ZrSn2Se6 (P-31m), sheet, 2 layers by rVV10 (remark: doubtful: the cells may differ in a second way, such as a distortion that only some of them made, so their differences needn't come from the stated change) -> ionization energy 6.12 eV